First-principles data

Bi3TiAl2O9 (P4/mmm)
functional: GGA-PBE
remark: doubtful: it includes the strain energy of another functional's geometry
E_f: -1.96 eV atom⁻¹

LiNaCl2 (P4/mmm)
functional: PET-MAD-S 1.6 (machine-learned potential)
E_f: -2.06 eV atom⁻¹

CrZrS2 (Pmm2)
functional: MACE-MPA-0 (machine-learned potential)
remark: not the ground state
E_f: -0.95 eV atom⁻¹

Cd5SSe2Te2 (R3m)
functional: GGA-PBE
E_f: -0.53 eV atom⁻¹

SnSeTe (P-3m1)
functional: rVV10
E_f: -0.12 eV atom⁻¹

BiRbTl2I6 (Fm-3m)
functional: GGA-PBEsol
E_f: -0.70 eV atom⁻¹

Hf2GeSiO8 (I-4)
functional: LDA
remark: doubtful
E_f: -3.23 eV atom⁻¹

Pb4C3Ge (Cm)
functional: PET-OMAD-S (machine-learned potential)
E_f: 0.79 eV atom⁻¹

H2Hg2SiO5 (Imm2)
functional: revTPSS
remark: doubtful: it includes the strain energy of another functional's geometry
E_f: -1.11 eV atom⁻¹

Ni3Fe2Mn (P4/mmm)
functional: GGA-PBEsol
E_f: -0.02 eV atom⁻¹

InAu2Zr2 (P4/mbm)
functional: MACE-MPA-0 (machine-learned potential)
E_f: -0.48 eV atom⁻¹

NbBiK2O6 (P4/mmm)
functional: GGA-PBEsol
E_f: -1.89 eV atom⁻¹

CdCs2SeSO6 (R-3m), R-3m order with 0% unlike pairs
functional: LAK
remark: doubtful: it includes the strain energy of another functional's geometry
E_f: -1.64 eV atom⁻¹

WZrN (P3m1)
functional: GGA-PBE
E_f: -0.63 eV atom⁻¹

SnCuAu2 (P-6m2)
functional: r²SCAN
E_f: 0.05 eV atom⁻¹

SnAl3Ni4 (Im-3m)
functional: PET-OMat-S (machine-learned potential)
E_f: -0.45 eV atom⁻¹

Al2Ti (I4/mmm)
functional: LDA
E_f: -0.26 eV atom⁻¹

SnCdO2 (P4/nmm)
functional: LDA
E_f: -1.28 eV atom⁻¹

AuSbAsI (R3m)
functional: GGA-PBEsol
E_f: 0.01 eV atom⁻¹

PtSn4 (P4/nbm)
functional: MACE-MPA-0 (machine-learned potential)
E_f: -0.28 eV atom⁻¹

Zr3N4 (I-43d)
functional: SevenNet-l3i5 (machine-learned potential)
E_f: -1.32 eV atom⁻¹

Ga2Li2Se3Te (P3m1)
functional: PBE+D3(BJ)
E_f: -0.48 eV atom⁻¹

Ag8YRb (C2/m)
functional: r²SCAN+SOC
remark: doubtful: it includes the strain energy of another functional's geometry
E_f: 0.04 eV atom⁻¹

Nb3HfSi2C6 (P3m1)
functional: GGA-PBE
E_f: -0.04 eV atom⁻¹